{"formula": "Cr₂Co intermetallic", "sg": "Fd3̄m", "case": "-1.5% biaxial strain in the (111) plane", "xc": "mBEEF", "remark": "doubtful: the average over energy may be far from the value at the Fermi level itself, and can even change the other way", "DOS within ~0.2 eV of E_F [states/eV per atom]": 0.853}
{"formula": "Ni2AuCd", "sg": "P4/mmm", "case": "+1% uniaxial strain along [100]", "xc": "DFT-LDA", "DOS within ~0.2 eV of E_F [states/eV per atom]": 0.646, "average v_F [10⁵ m/s]": 3.800, "E(ε) − E(0) [meV atom⁻¹]": 0.304, "tension-positive uniaxial stress [GPa]": 0.721}
{"formula": "BaYCa₂Pt intermetallic", "sg": "P4/mmm", "xc": "PBEsol+SOC", "remark": "doubtful", "DOS within ~0.2 eV of E_F [states/eV per atom]": 0.900}
{"formula": "BaPtSn₃ intermetallic", "sg": "I4mm", "xc": "r2SCAN+rVV10", "DOS within ~0.2 eV of E_F [states/eV per atom]": 0.316}
{"formula": "Mg₃Sr intermetallic", "sg": "Fm3̄m", "xc": "HSEsol", "remark": "doubtful: the k-mesh, or the interpolation on it, may be too coarse", "DOS within ~0.2 eV of E_F [states/eV per atom]": 0.512, "average v_F [10⁵ m/s]": 6.513}
{"formula": "Ca₂AuNi₂ intermetallic", "sg": "Immm", "case": "on the lattice of Ca2RhNi2", "xc": "r2SCAN meta-GGA", "DOS within ~0.2 eV of E_F [states/eV per atom]": 0.530, "isotropically averaged Drude plasma energy [eV]": 3.898, "orientationally averaged ρλ figure of merit [10⁻¹⁶ Ω m²]": 16.04}
{"formula": "titanium hafnium nitride TiHfN₂", "sg": "R3̄m", "xc": "r2SCAN meta-GGA", "DOS within ~0.2 eV of E_F [states/eV per atom]": 0.393, "average v_F [10⁵ m/s]": 6.460, "isotropically averaged Drude plasma energy [eV]": 7.099, "intraband plasma energy for polarisation parallel to the basal plane [eV]": 7.436, "intraband plasma frequency ω_p (E ∥ c) [eV]": 6.370, "orientationally averaged ρλ figure of merit [10⁻¹⁶ Ω m²]": 7.300}
{"formula": "Al₂BiSbTe₄", "sg": "P2/m", "xc": "TM", "remark": "doubtful: it relaxed to a cell whose proportions differ from the given one's by over 8%", "DOS within ~0.2 eV of E_F [states/eV per atom]": 0.446}
{"formula": "HfVS₂Te₂", "sg": "P3̄m1", "xc": "rVV10", "DOS within ~0.2 eV of E_F [states/eV per atom]": 0.700, "spin polarisation near the Fermi level [%]": 65.84, "Voigt–Reuss–Hill shear modulus [GPa]": 13.68, "isotropic Young's modulus in the Voigt–Reuss–Hill (VRH) scheme [GPa]": 36.94, "single-crystal elastic constant C11 [GPa]": 66.07, "single-crystal elastic constant C12 [GPa]": 46.83}
{"formula": "Rh3In", "sg": "I4/mmm", "case": "on the lattice of Pd3In", "xc": "r2SCAN meta-GGA", "DOS within ~0.2 eV of E_F [states/eV per atom]": 1.042, "average v_F [10⁵ m/s]": 1.787, "isotropically averaged Drude plasma energy [eV]": 2.635, "intraband plasma energy for polarisation parallel to the basal plane [eV]": 2.698, "intraband plasma frequency ω_p (E ∥ c) [eV]": 2.503, "orientationally averaged ρλ figure of merit [10⁻¹⁶ Ω m²]": 23.11}
{"formula": "vanadium phosphide VP₂", "sg": "C2/m", "xc": "SCAN", "DOS within ~0.2 eV of E_F [states/eV per atom]": 0.124}
{"formula": "CoPdAgIn", "sg": "Pmmm", "case": "+3% shear strain between [001] and [010]", "xc": "vdW-DF-C09", "remark": "doubtful: it relaxed to a cell whose proportions differ from the given one's by over 8%", "DOS within ~0.2 eV of E_F [states/eV per atom]": 0.943, "average v_F [10⁵ m/s]": 2.006, "spin polarisation near the Fermi level [%]": -71.76, "largest atomic spin magnetic moment [μB]": 1.137, "E(ε) − E(0) [meV atom⁻¹]": 2.280, "shear stress [GPa]": 1.584}